Calculated properties

Calculations on CaPtIn5 (P4/mmm) with r2SCAN+SOC yield an E_form of -0.50 eV atom⁻¹.
Calculations on CuAg (P-6m2, No. 187) with SevenNet-0 (machine-learned potential) yield an E_form of 0.13 eV atom⁻¹.